First-principles data

HSE06 hybrid DFT run on NiAgCu₂ (R3m), (112̄0) slab, slab thickness = 5.3 Å (remark: doubtful) finished: spin polarization P close to the Fermi level = -1.61 %
r2SCAN meta-GGA run on Rb₂OsF₆ (Fm3̄m) (remark: doubtful: the run may have ended in a false, metastable or unconverged electronic or spin state) finished: spin polarization P close to the Fermi level = -100 %